Calculated properties

* single Co adatom on freestanding graphene with a six-atom vacancy where one complete ring is removed: HSE06+rVV10 on r²SCAN+rVV10 geometries (remark: the same calculation in r2SCAN+rVV10 missed its lab check) adsorption energy at the most stable site, relative to the isolated atom (positive = bound) 5.54 eV, energy relative to an adatom on the pristine sheet at its deepest site -5.27 eV
* one K atom on unsupported monolayer h-BN with a four-atom pore (one N and its three neighbours missing): rev-vdW-DF2 on r²SCAN+rVV10 geometries (remark: the same calculation in r2SCAN+rVV10 missed its lab check) adsorption energy at the most stable site, relative to the isolated atom (positive = bound) 3.54 eV, energy at the top of the pass-through barrier, relative to the atom far from the sheet -2.99 eV, energy relative to an adatom on the pristine sheet at its deepest site -3.32 eV, transition-state energy for passing through the sheet, relative to an adatom on the pristine sheet -2.77 eV
* one Ta atom on free-standing monolayer 1H-MoS2 with a 21.8° tilt boundary of pentagons and heptagons, with S-S bonds: HSE06+rVV10 on r²SCAN+rVV10 geometries (remark: the same calculation in r2SCAN+rVV10 missed its lab check) adsorption energy at the most stable site, relative to the isolated atom (positive = bound) 10.60 eV, energy relative to an adatom on the pristine sheet at its deepest site -7.67 eV
* one Pd atom on free-standing graphene with a four-atom hole (one C and its three neighbours): RPBE on r²SCAN+rVV10 geometries (remark: the same calculation in r2SCAN+rVV10 missed its lab check) adsorption energy at the most stable site, relative to the isolated atom (positive = bound) 2.09 eV, energy relative to an adatom on the pristine sheet at its deepest site -1.44 eV